DFT results

With r2SCAN+rVV10, we obtain for a free-standing (111) film of 2 cation layers cut from polar orthorhombic (Pca21) ZrO2 (polar axis c, with 4 H2O taken up on each face per 46 Å² cell) (remark: the same calculation in HSE06 missed its lab check; some molecules are loosely bound and turn easily; sensitive to the arrangement of H; the k-mesh can miss a band edge) an ionisation energy I from bulk E_v at the surface with positive bound charge of 5.78 eV and a bulk-referenced ionization potential of the negatively polarized surface of 6.08 eV.
With one-shot HSE06 on r2SCAN+rVV10 orbitals and geometries, we obtain for an isolated slab with 6 metal-atom layers built from bulk ferroelectric Pca21 HfO₂ in the (011) orientation (polar axis along c, 3 H₂O adsorbed on each surface and 1 H⁺ transferred from the positive to the negative surface per 37 Å² cell) (remark: not checked against measurements; some molecules are loosely bound and turn easily; sensitive to the arrangement of H; the k-mesh can miss a band edge) an ionisation potential at the positive polar surface of 7.26 eV, an IP on the negative side of the polarization of 7.47 eV, a P+ surface electron affinity of 0.88 eV, a depth of the conduction band minimum below the vacuum level of the negative polar face of 1.09 eV and a calculated energy band gap (counting any surface states) of 6.4 eV.
Calculations on a free-standing (001) film of 2 cation layers cut from tetragonal (P42/nmc) Hf0.5Zr0.5O2 (indexed on a 3.6 × 3.6 × 5.2 Å cell, Hf and Zr in alternate planes, bare, held to its symmetry) with one-shot HSE06 on r2SCAN+rVV10 orbitals and geometries (remark: not checked against measurements; keeps its phase only while its symmetry is held; the k-mesh can miss a band edge) yield an ionisation potential averaged over the two faces of 8.32 eV, an EA (average of both surfaces) of 2.77 eV and a calculated energy band gap (counting any surface states) of 5.5 eV.